Calculated properties

H2O on clean Si(111)-(2×2) with adatoms and rest atoms, coverage 0.65 per nm², intact by r2SCAN+rVV10 -> shortest bond from adsorbate O to surface Si 2.41 Å, largest Δd(O-H) on adsorption 0.020 Å
PO adsorbed on Si-terminated NbSi2(10-12) by rev-vdW-DF2 (remark: some starts fell apart, so it may be short-lived) -> shortest O–Si bond length between adsorbate and surface 1.75 Å, shortest O–Nb bond length between adsorbate and surface 2.25 Å, shortest P–Si bond length between adsorbate and surface 2.27 Å, shortest P–Nb bond length between adsorbate and surface 2.67 Å, oxygen–phosphorus bond length in the adsorbate 1.79 Å
CO2/MoSi2(10-11) (hexagonal phase, Si termination) by rev-vdW-DF2 -> shortest O–Si bond length between adsorbate and surface 1.77 Å, shortest C–Mo bond length between adsorbate and surface 2.16 Å, shortest C–Si bond length between adsorbate and surface 2.39 Å, longest O–C bond in the adsorbed species 1.32 Å
atomic O adsorbed on Ni/Si-terminated NiSi(010) (axes b < a < c) by rev-vdW-DF2 -> shortest O–Si bond length between adsorbate and surface 1.72 Å
adsorbed HCOOH on a dried amorphous SiO2 surface having strained, exposed Si atoms and 1.4 free OH groups per nm², coverage 0.69 per nm², intact by r2SCAN+rVV10 (remark: one small patch, and a learned potential made the glass; the surface is metastable, as it has a lower form; at best metastable, as a reacted form is lower in r2SCAN+rVV10) -> shortest bond from adsorbate O to surface Si 1.86 Å, largest Δd(C-O) on adsorption -0.045 Å, largest Δd(C-H) on adsorption -0.008 Å, largest Δd(O-H) on adsorption 0.002 Å
adsorbed OH on the Si-terminated (111) surface of CoSi2 at a preadsorbed Si coverage of 16.1 atoms nm⁻², 1.12 nm² cell by rev-vdW-DF2 -> shortest O–Si bond length between adsorbate and surface 1.66 Å, oxygen–hydrogen bond length in the adsorbate 0.97 Å
dmap adsorbed on Si-terminated NiSi2(111), dmap: 1-dimethylamino-2-propoxide by rev-vdW-DF2 -> shortest O–Si bond length between adsorbate and surface 1.68 Å, shortest N–Si bond length between adsorbate and surface 2.17 Å, longest C-C bond length in the adsorbate 1.54 Å, carbon–oxygen bond length in the adsorbate 1.44 Å, longest C–N bond in the adsorbed species 1.50 Å
O* on Ru(0001) with 15.7 pre-adsorbed Si* per nm², 1.02 nm² cell by rev-vdW-DF2 (remark: the layer is metastable) -> shortest O–Si bond length between adsorbate and surface 1.69 Å
SiH2OCH3 surface species on a TaSi2(10-12) slab with silicon termination by rev-vdW-DF2 (remark: the surface itself rearranges) -> shortest O–Si bond length between adsorbate and surface 1.83 Å, shortest Si–Ta bond length between adsorbate and surface 2.57 Å, shortest adsorbate-surface Si-Si bond length 2.77 Å, shortest H–Ta bond length between adsorbate and surface 1.94 Å, carbon–hydrogen bond length in the adsorbate 1.10 Å, carbon–oxygen bond length in the adsorbate 1.46 Å
O adatom on Si-terminated tetragonal WSi2(112) by rev-vdW-DF2 (remark: the surface itself rearranges) -> shortest O–Si bond length between adsorbate and surface 1.71 Å
SiI3OC(CH3)(CHC(CH3)(O)) adsorbed on Ru/Si-terminated CsCl-type RuSi(110) by rev-vdW-DF2 (remark: a lower, chelated state may have been missed) -> shortest O–Si bond length between adsorbate and surface 1.77 Å, shortest C–Ru bond length between adsorbate and surface 2.21 Å, shortest I–Ru bond length between adsorbate and surface 2.78 Å, longest C-C bond length in the adsorbate 1.53 Å, longest C–O bond in the adsorbed species 1.47 Å, oxygen–silicon bond length in the adsorbate 1.62 Å
atomic O adsorbed on bare 4H-SiC(11-20), coverage 0.93 per nm² by r2SCAN+rVV10 (remark: a bond of the surface opens) -> shortest bond from adsorbate O to surface Si 1.74 Å
SiHOC(CH3)(CHC(CH3)(O)) adsorbed on Si-terminated MnP-type RhSi(011) (axes b < a < c) by rev-vdW-DF2 -> shortest O–Si bond length between adsorbate and surface 1.70 Å, shortest C–Si bond length between adsorbate and surface 1.97 Å, shortest Si–Rh bond length between adsorbate and surface 2.31 Å, longest C-C bond length in the adsorbate 1.52 Å, longest C–O bond in the adsorbed species 1.44 Å, oxygen–silicon bond length in the adsorbate 1.65 Å
O2 on the Si0.5Ge0.5(100) surface bearing OH on Si and H on Ge of every dimer in the alternate-side configuration, coverage 0.82 per nm², intact by r2SCAN+rVV10 (remark: the gap nearly closes, so it's sensitive to the cell and method; one random arrangement of the alloy; at best metastable, as a reacted form is lower in r2SCAN+rVV10; a bond of the surface opens) -> shortest bond from adsorbate O to surface Si 1.69 Å, maximum adsorption-induced O–O bond length change 0.301 Å
CH3O adsorbed on Si-terminated C54-TiSi2(111) by rev-vdW-DF2 -> shortest O–Si bond length between adsorbate and surface 1.72 Å, shortest O–Ti bond length between adsorbate and surface 2.22 Å, carbon–hydrogen bond length in the adsorbate 1.10 Å, carbon–oxygen bond length in the adsorbate 1.45 Å
SiCl3OC(CH3)(CHC(CH3)(O)) on the Si-terminated IrSi(011) surface (b < a < c) by rev-vdW-DF2 (remark: a lower, chelated state may have been missed) -> shortest O–Si bond length between adsorbate and surface 1.70 Å, shortest C–Si bond length between adsorbate and surface 1.97 Å, longest C-C bond length in the adsorbate 1.52 Å, longest C–O bond in the adsorbed species 1.46 Å, oxygen–silicon bond length in the adsorbate 1.60 Å, longest Si–Cl bond in the adsorbed species 2.05 Å